DFT results

## Na4NiPdAs4 in C2/m
PBEsol results
mean distance from the Na site to its first shell of neighbours: 3.299 Å